Computed values

crystal; space group; case; method; result
AlSe; -; sheet, +1% biaxial strain in its plane; r2SCAN meta-GGA; "nearest-neighbor distance averaged over all atoms 2.460 Å; out-of-plane distance between the outermost atoms 4.821 Å; shortest center-to-vertex distance in the Se coordination polyhedron 2.460 Å; largest Se–ligand distance in the first coordination shell 2.460 Å"
C4H5N2O3P; No. 14; at 1 GPa; DFT-LDA; electron band mass 2.48 m_e
FeAlSn; No. 107; (001) biaxial strain, ε = +0.75%; LAK; magnetic moment per atom 0.69 Bohr magnetons per atom
HfNi3Si4; No. 6; (010) biaxial strain, ε = -3%; HSE06 hybrid DFT; density of states within about 0.2 eV of the Fermi energy 0.299 states/eV per atom
Ga2AlTe4; No. 1; -; DFT (PBEsol); V/N 30.8 A^3/atom
Hf2Ti2NbN5; No. 166; -; DFT (PBEsol); V/N 10.4 A^3/atom
PtMo2Se2Te4; No. 187; (0001) biaxial strain, ε = +1%; rev-vdW-DF2; V/N 25.4 A^3/atom
PdFeCo6; No. 65; -; PET-OMat-S (machine-learned potential); "shear modulus (VRH average) 77.81 GPa; modulus of elasticity (Hill average) 202.6 GPa; polycrystalline Poisson's ratio ν (Hill average) 0.302; longitudinal sound velocity v_l (polycrystalline) 5.455 km/s; transverse sound velocity v_t of the polycrystalline aggregate 2.905 km/s; Debye temperature from elastic constants 426.7 K"
ScNi2Pt2Au; No. 44; +2.4% (001) biaxial strain, out-of-plane dimension fixed; PET-MAD-S 1.6 (machine-learned potential); "strain energy 18.93 meV atom⁻¹; ⟨σ_∥⟩ (tension positive) 7.911 GPa"
Cd3STe2; No. 44; constrained to the Hg3STe2 lattice; EV93; computed minimum direct band gap 1.179 eV
Rh3Ni3Ru2Al8; P4mm; -; DFT (PBEsol); lowest q = 0 optical phonon frequency ν_opt (minus sign if imaginary) 104.6 cm⁻¹
CaLa2Ni4Ga2; C2/m; -; MACE-MPA-0 (machine-learned potential); V/N 19.7 A^3/atom